r2SCAN+rVV10 on r2SCAN geometries gives an extra Sb atom in fluorosilicate glass (SiOF) with 7% F (charge +1, Fermi level at mid-gap, mean over cells' lowest sites) (remark: not checked against measurements; the glass is a bond-switching model) an incorporation energy with respect to bulk Sb of 2.94 eV and an E_sol vs. isolated Sb atom of 0.15 eV. RPBE on rescaled r2SCAN geometries predicts that the F–vacancy complex in Cu (Fm-3m) (F coordination: 12 Cu, incl. E_f(vacancy), F source: HF, H2 released) (remark: not checked against measurements) has a dissolution energy neglecting zero-point vibrations of 2.20 eV. DFT (r2SCAN) gives Ag on C's site in WC (P-6m2) (remark: not checked against measurements) a defect formation energy of dissolved Ag, carbon chemical potential from diamond, Ag from its bulk of 10.31 eV. PBEsol on rescaled r2SCAN geometries gives one N atom captured by the Al monovacancy in RuAl (Pm-3m) (N coordinated by 1 Al and 4 Ru, one Ru displaced from its site onto the Al sublattice, vacancy formation energy included, N referenced to N2 gas and removed Al to elemental Al) (remark: not checked against measurements) a dissolution energy neglecting zero-point vibrations of 3.58 eV and a solution energy including r2SCAN zero-point energy of 3.62 eV. HSE06 on r2SCAN geometries predicts that an extra Al atom in amorphous GeO2 (charge +2, Fermi level at mid-gap, mean over cells' lowest sites) (remark: not checked against measurements; a learned potential made the glass) has an E_sol vs. isolated Al atom of -6.38 eV. rev-vdW-DF2 on r2SCAN+rVV10 geometries predicts that one N2 molecule in amorphous organosilicate dielectric (SiCOH) averaging 0.67 methyl groups per silicon atom (simulated as Si27C18O45H54) (at the minimum-energy site of one simulation cell, centre 3.1 Å from the closest atom of the guest-free glass, closest contact N···H = 2.91 Å) (remark: not checked against measurements; the glass is a bond-switching model) has a ΔE_sol (free gas → dissolved state, negative if exothermic) of -0.20 eV. RPBE on r2SCAN geometries gives Mo on Al's site in Ti2AlC (P63/mmc) (remark: not checked against measurements) a Mo impurity formation energy, referenced to bulk Mo and bulk Al of 2.05 eV. PBEsol on r2SCAN geometries gives a Fe atom occupying a Ti lattice site (Fe_Ti) in TiAl3 (I4/mmm) (remark: not checked against measurements) a Fe impurity formation energy, referenced to bulk Fe and bulk Ti of 1.27 eV. HSE06 on r2SCAN geometries gives an extra Ru atom in amorphous Y2Si2O7 (charge +4, Fermi level at mid-gap, mean over cells' lowest sites) (remark: not checked against measurements; a learned potential made the glass) an E_sol vs. isolated Ru atom of -0.55 eV. HSE06 on r2SCAN geometries gives Ca interstitial in a-AlN (q = +2, EF = Eg/2 above the VBM, average of the lowest-energy sites of all cells) (remark: not checked against measurements; a learned potential made the glass) an E_sol vs. isolated Ca atom of -2.28 eV. RPBE on r2SCAN geometries gives a Ni atom occupying a Ti lattice site (Ni_Ti) in TiSi2 (Fddd) (chemical-potential range limited by precipitation of the pure elements or by vacancies forming spontaneously, without other compounds as competing phases) (remark: not checked against measurements) an E_sol(Ni), Ti-rich, μ_Ni = E_bulk(Ni) of 1.97 eV and an E_sol(Ni), Si-rich, μ_Ni = E_bulk(Ni) of 0.42 eV. RPBE on rescaled r2SCAN geometries gives one Cl atom captured by the Mo monovacancy in Mo3Al (Pm-3n) (Cl coordination: 3 Al + 6 Mo, vacancy E_f included, Cl ref.: HCl with H2 evolved, Mo ref.: pure element) (remark: not checked against measurements) a dissolution energy neglecting zero-point vibrations of 4.92 eV and a solution energy including r2SCAN zero-point energy of 4.91 eV.